Simulation summary

(10-11) face of ruthenium with one zirconium atom incorporated substitutionally in its first atomic layer / rev-vdW-DF2 (remark: this method missed its lab check on pure metals) / Zr_Ru defect formation energy with chemical potentials from solid Zr and solid Ru: -1.88 eV / ΔE_seg (this site minus the equivalent site at 4.4 Å depth): -1.45 eV
single Mo adatom on the Ta_0.75Mn_0.25 top layer of Ta(110) / DFT (PBEsol) (remark: the clean slab's structure differs between functionals; the added element's arrangement is assumed) / nearest-neighbor Mn distance at the lowest-energy site: 2.19 Å / vertical distance above the outermost atom of the clean surface, at the minimum-energy site: 1.17 Å / QTAIM (Bader) charge at the minimum-energy site: -0.45 e / Hirshfeld spin moment (absolute value) of the adsorbed atom at its global-minimum adsorption site: 0.00 Bohr magnetons
dissociation of adsorbed Ni(CH₂CHCH₂)₂ into Ni(CH₂CHCH₂)(CH₂CHCH)* and H* on Si-terminated NiSi₂(111) bearing 5.2 CH₃ per nm², slab cell with a surface area of 1.15 nm² / r2SCAN+rVV10//rev-vdW-DF2 (remark: the same calculation in rev-vdW-DF2 missed its lab check on clean surfaces' barriers) / intrinsic activation energy of the surface step, from the adsorbed reactant: 1.29 eV / TS energy vs. gas-phase reactant: -0.61 eV / transition-state destabilisation relative to the clean surface, both energies referenced to the gas (positive = less stable): 1.18 eV
non-crystalline SiO₂ of normal mass density from a bond-switching simulation, one Cl2 molecule, energetically preferred site in one glass model, centered 2.79 Å from the nearest atom of the unperturbed network, closest approach Cl–O at 3.02 Å, guest at rest / r2SCAN+rVV10 (remark: the glass is a bond-switching model) / q_Bader(molecule): 0.01 e / length of the intramolecular bond (r_intra): 1.980 Å / Δr_max of the host atoms: 0.41 Å / strain energy of the glass network: 0.13 eV
amorphous phase of In-Ga-Zn-O with 4:1:1 cation stoichiometry, O atom (of a hydroxyl; neighbours In at 2.14 Å (which has 5 O), Zn at 2.21 Å (4 O), In at 2.27 Å (6 O); H at 0.984 Å; 0.98 Å from the defect) at interstitial H (charge -1; as a hydroxyl; nearest metals In at 2.4 Å, Ga at 2.5 Å, In at 2.5 Å, In at 2.6 Å and Zn at 2.7 Å) / r2SCAN meta-GGA (remark: such values missed their lab check; a learned potential made the glass; it may ionize in a larger cell; metals trap two of the electrons, and in HSE06 such forms are almost never as stable as charge +1; includes a lasting rearrangement of the glass) / NQCC C_Q for ¹⁷O: -5.31 MHz / EFG asymmetry parameter η: 0.66
bond scission in SiH₄* yielding SiH₃* + H* on Si-terminated TaSi₂(10-12) after adsorption of an additional 11.8 Si atoms nm⁻², slab cell with a surface area of 1.53 nm² / rev-vdW-DF2 (remark: this method missed its lab check on clean surfaces' barriers; it binds differently on the clean surface) / transition-state destabilisation relative to the clean surface, both energies referenced to the gas (positive = less stable): 0.99 eV
gallium and gadolinium co-doped zinc blende AlN, 8.33 at.% Ga and 8.33 at.% Gd on the cation sublattice, zero stress, one Al₄₀Ga₄Gd₄N₄₈ special quasirandom structure (SQS) / r2SCAN+rVV10 / effective coordination number (ECN) of N: 3.8 / average bond length of N: 1.913 Å
adsorbate-free Mo(110), band of the C-C stretch of CH bonded to two C and Ru (mixed with the bend of CH bonded to two C and Ru; the higher in wavenumber of 2 such; 2 modes per cell) at the reacting site after the step RuCp2 → Ru(C5H5)* + C5H5*, 1.1 nm² per periodic cell / r2SCAN+rVV10 (remark: such values missed their lab check in r2SCAN+rVV10; the product may have lower forms) / position of the band's lowest-lying mode in the harmonic approximation: 1368 cm^-1 / harmonic frequency ω of the band's highest-frequency mode: 1373 cm^-1
interstitial hydrogen near the interfaces of SiO₂ with the two polar faces of 4H-SiC (model 3), 3.1 Å inside the a-SiO₂ layer from interface 1, the (0001) Si face of 4H-SiC, 1 O bonding in the +1 charge state, 1 Si in the -1 charge state / r2SCAN meta-GGA (remark: one site in one model; its depth differs with its charge; the same calculation in HSE06 missed its lab check) / Fermi level above the 4H-SiC VBM at which charge states +1 and -1 have equal formation energy: 1.48 eV
aqueous cleavage of the Si-O bond of SiH2(SiH3)-OH (a cluster model of silicon) by acid hydrolysis with H3O⁺, associative attack at 1 molar etchant, with 3 more water molecules included explicitly / PBE0-D3(BJ)/SMD//B3LYP-D4 (remark: this method missed its lab check; probably too high, as the hydronium must stay beside the bond) / activation free energy at 25 °C (largest rise from the reactants or any earlier minimum): 49.0 kJ/mol / log10 of the Eyring rate constant per bond (s⁻¹) at 25 °C and 1 M etchant: 4.2
hexagonal VN (P-6m2), interstitial In atom / r2SCAN meta-GGA (remark: not checked against measurements; a structure wasn't relaxed in its final electronic state; it pushes an atom of V off its site) / In defect formation energy (reference: elemental bulk In): 15.66 eV
cubic HfN (Fm-3m), interstitial I atom, I on the N site with the host atom pushed off it, p(I2) = 1 bar, assuming no compound formation / r2SCAN meta-GGA (remark: not checked against measurements; the lowest interstitial has a host atom off its site, which may take a high barrier to reach; the small cell strains the interstitial, raising its energy) / log10 of the iodine solubility (atoms per host atom) at 100 °C: -196.4 / log10 of the iodine solubility (atoms per host atom) at 400 °C: -110.8 / log10 of the iodine solubility (atoms per host atom) at 800 °C: -71.1
gaseous YEt2(NH2), name: amidodiethylyttrium / binary-encounter-Bethe (BEB) theory on Hartree-Fock orbitals with an ωB97M-V threshold (remark: not checked against measurements) / electron-impact total ionization cross section (TICS) at 8 eV: 0.0335 Å² / electron-impact total ionization cross section (TICS) at 10 eV: 0.755 Å² / electron-impact total ionization cross section (TICS) at 12 eV: 1.84 Å² / electron-impact total ionization cross section (TICS) at 15 eV: 3.82 Å² / electron-impact total ionization cross section (TICS) at 20 eV: 7.90 Å² / electron-impact total ionization cross section (TICS) at 30 eV: 13.5 Å²
amorphous In-Ga-Zn oxide (In:Ga:Zn = 1:4:1), Ga atom (bonded to 4 O; 3.42 Å from the defect) at an O vacancy holding one H (charge -1; as H on metal; the missing O was bonded to 1 In, 2 Ga and 1 Zn; nearest metals Ga at 1.7 Å, Zn at 2.1 Å, In at 2.3 Å, Ga at 2.6 Å and Ga at 3.4 Å) / HSE06 on r2SCAN geometries (remark: such values missed their lab check; a learned potential made the glass; metals trap two of the electrons, and in HSE06 such forms are almost never as stable as charge +1; includes a lasting rearrangement of the glass) / C_Q(⁷¹Ga): 10.0 MHz
H₂O₂ on H-terminated Si(110), all top-layer Si dangling bonds capped by H, molecular adsorption, coverage 0.80 nm⁻² / RPBE-D3//r2SCAN+rVV10 (remark: not checked against measurements; at best metastable, as a reacted form is lower in r2SCAN+rVV10) / E_ads (negative for stable adsorption): -0.18 eV
clean In₀.₅Ga₀.₅As(110), etch step *InCl2 + Cl2(g) → *InCl2-Cl + Cl (on 1 As and 1 In), where Cl is shared with In (Cl2 splitting its Cl-Cl bond; once the site has reacted with 2 Cl2), 1.46 nm² slab cell / r2SCAN+rVV10 (remark: a surface atom is also pulled from its site; the alloy is an ordered stand-in; the reacting atom has left the lattice) / length of the newly formed In-Cl bond in the product: 2.41 Å
clean GaSb(110), etch step (*Sb)2(*SbH)GaCl → the surface without it + GaCl(g) (GaCl leaving; once the site has reacted with 1 HCl), 1.58 nm² slab cell / rev-vdW-DF2//r2SCAN+rVV10 (remark: not checked against measurements; it's only for a move to another site) / reaction energy to the adsorbed products, before desorption: 0.70 eV
TaN (P-62m), interstitial Cd / r2SCAN meta-GGA (remark: not checked against measurements; may not be converged with the cell's size; it pushes an atom of N off its site) / Cd defect formation energy (reference: elemental bulk Cd): 11.75 eV
amorphous phase of In-Ga-Zn-O with 5:1:6 cation stoichiometry, In atom (with a share of the trapped electrons; neighbours O at 2.18, 2.18, 2.20, 2.20 and 2.47 Å; nearest metal In at 2.89 Å; 1.91 Å from the defect) at an O vacancy (charge 0; the missing O was bonded to 2 In and 2 Zn; nearest metals In at 1.6 Å, In at 1.9 Å, Zn at 2.3 Å, Zn at 2.7 Å and Zn at 2.9 Å) / HSE06 on r2SCAN geometries (remark: such values missed their lab check, which had only other elements; a learned potential made the glass) / indium-115 quadrupolar coupling C_Q: 136 MHz / EFG asymmetry parameter η: 0.61
monoclinic ZrO2 (P21/c), Al on Zr's site next to interstitial F, charge -1, spin 1/2, about C1 symmetry, nucleus: F with 3 Zr at 2.15 to 2.64 Å and 3 O at 2.40 to 2.44 Å, part of the defect, 2.4 Å from the atom with the most spin / r2SCAN on HSE06 geometries (remark: this charge is never the stable one) / Voronoi atomic spin population ρ: 0.000 electrons
Si-O bond breaking by H₃PO₄(aq) in SiO₂ modeled as a Si(OH)₃-OSi(OH)₃ cluster, associative attack at 1 molar etchant, with 3 more water molecules included explicitly / PBE0-D3(BJ)/SMD//B3LYP-D4 (remark: this method missed its lab check) / relative Gibbs energy of the pre-reactive complex (25 °C, separated reactants as zero): -7.2 kJ/mol
reaction Hf(CH3)2Cp2(g) + SiH3CH3(g) → HfSi(s) + 2 CpH(g) + 1/2 C2H4(g) + 2 CH4(g) / RPBE//rev-vdW-DF2 (remark: this method missed its lab check, putting depositions too far uphill) / reaction energy from total electronic energies: -0.35 eV / ΔG at 200 °C with each gas at 1 bar: -1.81 eV / ΔG at 300 °C with each gas at 1 bar: -2.13 eV / ΔG at 400 °C with each gas at 1 bar: -2.44 eV
hexagonal La₂O₃ (P-3m1), O-O pair (Oᵢ–Oᵢ), charge -1, spin 1/2, about C1 symmetry, nucleus: O with 6 O at 2.41 to 2.65 Å and 6 La at 2.53 to 2.72 Å, part of the defect and with the most spin / PBEsol on HSE06 geometries (remark: this charge is never the stable one) / ¹⁷O A_iso: -24.5 MHz / anisotropic part b of the ¹⁷O hyperfine interaction (A∥ = a_iso + 2b): -89.3 MHz / ¹⁷O NQCC: -10.0 MHz / Voronoi atomic spin population ρ: 0.593 electrons
one Re atom on free-standing monolayer 1H-WSe2 with one Se vacancy in the upper face / HSE06+rVV10 on r2SCAN+rVV10 geometries (remark: not checked against measurements; from below, a trap on the path costs more to leave; assumes that the spin changes freely; leaving the opening costs more) / energy barrier for penetration through the sheet from above, measured from the landing site: 2.50 eV / activation energy for passing through the sheet from below, starting from the landing site: 0.37 eV